r²SCAN gives Ba10As3P3 (Amm2) a mean density of states in a window of roughly ±0.4 eV centred on EF of 0.340 states/eV per atom. GFN1-xTB (tight binding) gives Nb6SnS8 (P-3) a mean density of states in a window of roughly ±0.4 eV centred on EF of 0.826 states/eV per atom. r²SCAN predicts that Cd2Mg3ZnS6 (Pm) (remark: doubtful: it includes the strain energy of another functional's geometry) has a formation energy referenced to the R3m phases of CdZn2S3 and CdMg2S3 of 4.468 meV per atom. r²SCAN predicts that Ni4CaSi2 (I4/mcm) has a formation energy of -0.52 eV per atom. HISS predicts that a sheet of SnZnSSe (P3m1) (1 layer) has a calculated direct band gap of 3.084 eV and a hole effective mass (harmonic mean over directions) of 1.949 m_0. r2SCAN0 predicts that C_Ge (site 3 of 3) in SnGe6Si (I-4) (1 of 24 replaced) has a calculated largest Eg near the Fermi energy of 1.283 eV and a calculated energy of the lowest unoccupied state relative to the highest occupied state of 1.283 eV. HSE06 predicts that Cl_Se in La2CaSe4 (I-42d) (1 of 16 replaced) (remark: doubtful: it includes the strain energy of another functional's geometry) has a substitution energy of 0.68 eV. LDA predicts that a (1 0 0) slab of MoCs2OCl5 (I4mm) (14.3 Å thick) (remark: doubtful: it includes the strain energy of another functional's geometry) has a specific surface energy of 0.16 J/m^2. HSE06+D3(BJ) predicts that Si substituting for In (site 4 of 4) in In4Se3S (Pmm2) (1 in 16) has a calculated energy of the lowest unoccupied state relative to the highest occupied state of 0.000 eV. BLYP predicts that a neutral P-on-Cr antisite in CrPd5P (P4/mmm) (28-atom cell) has a mean density of states in a window of roughly ±0.4 eV centred on EF of 0.583 states/eV per atom, a spin polarization P close to the Fermi level of 59.21 %, a net spin magnetic moment per cell of 11.36 μB and a largest on-site spin moment of 3.580 μB. PBEsol+SOC gives a (11-20) slab of hexagonal Gd2O2S (P-3m1) (5.7 Å thick) a specific surface energy of 1.23 J/m^2. MACE-MPA-0 (machine-learned potential) predicts that a (1 0 1) slab of NiMo2 (I4/mcm) (5.5 Å thick) has a specific surface energy of 2.53 J/m^2. rVV10 predicts that a (1 0 0) slab of IrMnCaGe2 (I-4m2) (6.0 Å thick) has a work function of 4.02 eV. LDA gives a (1 1 0) slab of SnPo (F-43m) (5.1 Å thick) a calculated direct band gap of 1.163 eV. PET-OMAD-S (machine-learned potential) predicts that Sc6Ge2PTe3 (C2/m) (remark: without LO-TO splitting) has a highest optical phonon frequency at Γ of 297 1/cm. GGA-PBEsol gives KRbAg2O4 (Amm2) a polycrystalline transverse sound velocity of 1.815 km/s and a θD from the mean sound velocity of 222.8 K.